## Ac3BaC8Co3Ni in P41, temperature: 600, bands: hse06, carriers: electrons, doping: 19
AMSET without the carriers' screening of phonons (r2SCAN's bands fitted to HSE06's, without spin-orbit coupling) results
electron mobility at 600 K (AMSET): 19 cm2/V·s
second-best-axis μn at 600 K computed with AMSET: 18 cm2/V·s
polar optical phonon (POP) fraction of intrinsic electron scattering at 600 K: 99 %
inverse electron lifetime due to polar phonons in the impurity-free crystal at 600 K: 70.2 per ps
electron drift mobility μ computed using AMSET at a carrier density of 10¹⁹ cm⁻³ and 600 K: 18 cm2/V·s
n-type electrical conductivity from AMSET at a carrier density of 10¹⁹ cm⁻³ and T = 600 K: 28 S/cm

## F4N3Y5 in C2/m
r2SCAN+D4 results
remark: the magnetic order is undecided
net magnetization: 0.00 μB/atom

## chalcopyrite magnesium silicon arsenide, temperature: 300
r²SCAN results
phonon thermal conductivity along the c axis at 300 K from r2SCAN Boltzmann transport calculations: 21.43 W/(m K)

## Sr2IrIn2As3 (strontium iridium indium arsenide) in P-6m2, (20-23) surface
r²SCAN results
surface energy per unit area: 0.81 J m-2

## BiIr2SbSe2 in P21
r²SCAN results
cell volume per atom: 20.7 Å³ per atom

## C40 niobium disilicide, (10-13) surface
PBEsol results
surface energy per unit area: 2.51 J m-2

## palladium(II) selenide in P42/m
r²SCAN results
theoretical density: 7.68 g/cm³
signed distance to the hull of all other phases (positive above): -22 meV/atom
cohesive energy: 3.70 eV atom⁻¹
electronic density of states at the Fermi level N(EF): 0.05 per eV per atom
lab value: density 7.8 g/cm³

## demicheleite-(I) (bismuth sulfoiodide), temperature: 900, bands: hse06, carriers: electrons, doping: 19
strained cells' levels (r2SCAN, without spin-orbit coupling) results
CBM deformation potential E_def: 1.8 eV